Calculated properties

Q: What does r2SCAN+rVV10 give for La$_4$Te$_3$S$_4$ (space group #12)?
A: The energy separation between the two highest valence bands is 0.14 eV.

Q: What does r2SCAN+rVV10 give for LiTlHg$_2$S$_4$ (space group #121)?
A: The energy separation between the two highest valence bands is 0.00 eV.

Task: estimate the r2SCAN+rVV10 result for SrGe$_2$Br$_6$ (space group #14).
Answer: energy separation between the two highest valence bands 0.16 eV

Task: estimate the r2SCAN+rVV10 result for PaHCl$_6$ (space group #2).
Answer: energy separation between the two highest valence bands 0.18 eV

Q: What does r²SCAN give for LaAg3P2S8 (space group C2/c)?
A: The energy separation between the two highest valence bands is 0.01 eV.

Task: estimate the r2SCAN+rVV10 result for C10H10ClNO3 (space group P-1).
Answer: energy separation between the two highest valence bands 0.01 eV

Task: estimate the r2SCAN+rVV10 result for BiIn$_2$GaS$_6$ (space group #15).
Answer: energy separation between the two highest valence bands 0.00 eV

Task: estimate the r2SCAN+rVV10 result for C$_6$H$_6$B$_2$O$_4$F$_2$ (space group #2).
Answer: energy separation between the two highest valence bands 0.46 eV

Task: estimate the r²SCAN result for Pb$_2$BrF$_3$ (space group #12).
Answer: energy separation between the two highest valence bands 0.00 eV

Task: estimate the r2SCAN+rVV10 result for CsSmTiS4 (space group P21/m).
Answer: energy separation between the two highest valence bands 0.08 eV

Task: estimate the r²SCAN result for LaAlO$_3$ (lanthanum aluminium oxide) (space group #74).
Answer: energy separation between the two highest valence bands 0.01 eV

Task: estimate the r2SCAN+rVV10 result for C13H12BrN3O4 (space group Cc).
Answer: energy separation between the two highest valence bands 0.00 eV